IrNiO4, (001) film, about 10 Å thick (on the ordered crystal's own axes), with S for the outermost O by r2SCAN (remark: doubtful: the cells may be in different spin or electronic states, so their differences needn't come from the stated change) => vacuum work function 5.6 eV
GaKH2 (001) in Cmcm, No. 63, 18.0 Å film by WC => EA 2.6 eV
Li6S2Se (101) in I4/mmm, No. 139, 4.0 Å film by HSE06 => calculated min. direct gap 4.027 eV
ordered Rh7Si0.5Ge0.5 in Fmm2, No. 42 by MACE-MPA-0 (machine-learned potential) => Voigt–Reuss–Hill shear modulus 82.40 GPa, VRH Young's modulus 224.2 GPa, highest Γ-point phonon frequency of the simulation cell 225.3 1/cm, ΔH_mix relative to Rh7Ge (Pmm2) and Rh7Si (Pmm2) -0.040 meV atom⁻¹, Poisson's ratio (Voigt–Reuss–Hill average) 0.360, longitudinal acoustic velocity (polycrystalline average) 5.746 km/s